DFT results

bare Mo(110) surface, Cl atom (bonded to 3 Mo of the surface) of the adsorbed product of the step TaCl5 → TaCl4* + Cl*, coverage = 0.89/nm2 by RPBE ΔSCF on r²SCAN+rVV10 geometries (remark: not checked against measurements; the product may have lower forms) → Cl 2p3/2 CLS w.r.t. site-averaged Ta-bound Cl in TaCl5(g) (adsorbate-free surface WF added) -2.08 eV
Si(100)-p(2×2) (clean, buckled dimers), Cl atom (in Cl3Si; bonded to Si; one of 3 alike) of reacted SiCl4 (split into Cl3Si (on Si) and Cl (on Si)), coverage = 0.85/nm2 by PBEsol ΔSCF on r²SCAN+rVV10 geometries (remark: not checked against measurements; other products may be lower) → Cl 2p3/2 XPS chemical shift referenced to the Cl atom bonded to Si in the free SiCl4 molecule -1.97 eV
amorphous SiO2 with 4.1 OH per nm², Cl atom (bonded to Al; accepting an H bond from O; one of 3 alike) of intact adsorbed AlCl3, coverage 0.69 per nm² by HSE06 ΔSCF on r²SCAN+rVV10 geometries (remark: not checked against measurements; one small patch, and a learned potential made the glass; the surface is metastable, as it has a lower form) → Cl 2p3/2 XPS chemical shift referenced to the Cl atom bonded to Al in the free AlCl3 molecule -1.32 eV
bare monoclinic HfO2(-111), Cl atom (bonded to Hf of the surface) of the adsorbed product of the step SiMe3Cl → SiMe3* + Cl*, coverage 0.76 per nm² by HSE06 ΔSCF on r²SCAN+rVV10 geometries (remark: not checked against measurements; the product may have lower forms) → ΔEB(Cl 2p3/2) vs. Si-bound Cl in SiMe3Cl(g) -2.58 eV
0.25 ML O(fcc)/Ir(111)-(2×2), Cl atom (bonded to W, and to Ir of the surface; one of 2 alike) of intact adsorbed WCl5, coverage = 0.98/nm2 by PBEsol ΔSCF on r²SCAN+rVV10 geometries (remark: not checked against measurements; a bond of the surface opens) → Cl 2p3/2 BE shift (after adding the work function of the surface without adsorbates, reference: Cl attached to H in HCl vapor) -3.28 eV
hydroxylated α-Al2O3(0001) surface with 15.3 bridging OH groups per nm², Cl atom (in Cl3Ti; bonded to Ti; accepting an H bond from O; Cl-Ti 2.27 Å; one of 2 alike) of the adsorbed product of the step O-H* + TiCl4 → O-TiCl3* + HCl, coverage = 0.73/nm2 by r²SCAN ΔSCF on r²SCAN+rVV10 geometries (remark: not checked against measurements; the product may have lower forms) → Cl 2p3/2 XPS chemical shift referenced to the Cl atom bonded to Ti in the free TiCl4 molecule -3.42 eV, initial-state component of the Cl 2p3/2 binding energy shift with respect to Cl bound to Ti in gaseous TiCl4 -2.50 eV, Cl 2p3/2 BE shift due to final-state effects, referenced to Cl bound to Ti in TiCl4 vapor -0.92 eV
Ru(0001)-(2×2) with 0.25 ML of O in hcp sites, Cl atom (in Cl2Si; bonded to Si) of reacted SiCl4 (split into Cl2Si (on O and Ru) and 2 × Cl (on Ru)), coverage = 0.99/nm2 by RPBE ΔSCF on r²SCAN+rVV10 geometries (remark: not checked against measurements; other products may be lower) → Cl 2p3/2 BE shift (after adding the work function of the surface without adsorbates, reference: Cl attached to Si in SiCl4 vapor) -2.62 eV
bare RuAl(110), Cl atom (bonded to Si; one of 2 alike) of intact adsorbed SiCl2, coverage 1.00 per nm² by RPBE ΔSCF on r²SCAN+rVV10 geometries (remark: not checked against measurements; at best metastable, as a reacted form is lower) → Cl 2p3/2 BE shift (after adding the work function of the surface without adsorbates, reference: Cl attached to Si in SiCl2 vapor) -3.02 eV